DFT results

* SiO2(101) (α-cristobalite, single SiOH: 4.9 nm⁻²), N atom (in C6H15HfN2; bonded to 2 C and Hf; accepting an H bond from O) of the adsorbed product of the step O-Hf(NEtMe)3* → O-Hf(NEtMe)(NMeCHMe)* + HNEtMe (earlier: Hf(NEtMe)4 binds at O-H and loses NEtMe as HNEtMe), at a coverage of 0.61/nm²: HSE06 ΔSCF on r²SCAN+rVV10 geometries (remark: its lab check passed, but had no case like this; the product may have lower forms) binding energy Eb of the nitrogen 1s level with respect to the vacuum level of the surface without adsorbates (calibrated to one measured line) 403.23 eV
* bare β-Si3N4(0001), surface N atom (bonded to 2 Si, and to Zr of the adsorbate; 0.3 Å below the adsorbate-free surface's top heavy atom; one of 3 alike) beside intact adsorbed ZrCl4, coverage 0.67 per nm²: r²SCAN ΔSCF on r²SCAN+rVV10 geometries (remark: its lab check passed, but had no case like this; the surface is metastable, as it has a lower form) binding energy Eb of the nitrogen 1s level with respect to the vacuum level of the surface without adsorbates (calibrated to one measured line) 402.27 eV, ΔBE(N 1s) vs. the substrate peak -0.36 eV, initial-state term of ΔEB(N 1s) relative to the substrate line -0.04 eV, ΔBE_final(N 1s) vs. substrate peak -0.32 eV